Computed values

amorphous Zn74Si14In12 oxide / r2SCAN+rVV10 (remark: a learned potential made the glass) / constant-volume specific heat (harmonic approximation, 500 K): 0.575 J/(g K) / constant-volume specific heat (harmonic approximation, 600 K): 0.594 J/(g K)
amorphous Hf58Si25Nb17 oxide / r2SCAN+rVV10 (remark: a learned potential made the glass) / mass density: 6.53 g/cc